Computed values

Q: What does PBE+D3(BJ) give for an ultrathin sheet of Cd2I3Cl in R-3m, rhombohedral (1-layer)?
A: The electron affinity is 4.03 eV.

Q: What does DFT-PBE give for a thin (001)-oriented layer of Ni2Cu3 (~13 Å thick ({110} of the parent cubic lattice))?
A: The lattice constant a is 2.526 Å, the lattice constant b is 3.583 Å, the mean distance to the nearest neighbour is 2.464 Å and the height between the outermost atoms is 11.21 Å.

Task: estimate the PBE+U result for the (100) surface plane of tetragonal rutile VO2 (film thickness 11.5 Å).
Answer: spin polarisation near the Fermi level 100 % and largest spin moment on one atom 1.401 μB

Q: What does DFT (LDA) give for HfZrS2Se2 in P2/m (remark: doubtful: the gap is so narrow that the bands may be inverted)?
A: The hole mass (harmonic mean over directions) is 0.447 m_e.

Q: What does DFT-r2SCAN give for EuAg4Au in Cmmm, orthorhombic (remark: doubtful)?
A: The density of states within about 0.4 eV of the Fermi level is 0.856 states/eV per atom and the spin polarisation near the Fermi level is 55.45 %.

Task: estimate the DFT-PBE result for ScInN2 in P4/mmm, tetragonal (remark: doubtful: it includes the strain energy of another functional's geometry).
Answer: formation energy -0.72 eV per atom

Task: estimate the LAK result for CsSrBr3 in Cm, monoclinic.
Answer: volume 42.5 Å³ per atom

Task: estimate the DFT-PBE result for germanium replacing arsenic (Ge_As) (site 2 of 2) in Al3NPAs in P3m1, trigonal (1 in every 8 substituted).
Answer: lattice constant a 3.717 Å, lattice constant c 18.03 Å, mean distance from the doped site to its 4 nearest neighbours 2.471 Å and change in volume per atom 0.216 %

Experiment gives CdSe (F-43m) a band gap of 1.7 eV (sphalerite, 300 K, direct).
Q: What does PBE0@PBE give for zinc-blende CdSe?
A: The calculated smallest direct gap is 2.155 eV.

Q: What does DFT-PBE give for the (100) surface plane of VWN2 in Imm2, orthorhombic (film thickness 4.2 Å)?
A: The mean distance to the nearest neighbour is 2.024 Å, the distance between the film's outermost nuclei is 2.671 Å and the shortest distance between two atoms is 1.988 Å.

Task: estimate the optB88-vdW result for ZrSn3Se8 in P-3m1, trigonal (remark: without LO-TO splitting).
Answer: highest zone-center phonon frequency 230 cm⁻¹

Q: What does DFT-PBE give for Sr2HfTiO6 in I4/m, tetragonal?
A: The formation energy is -3.29 eV per atom.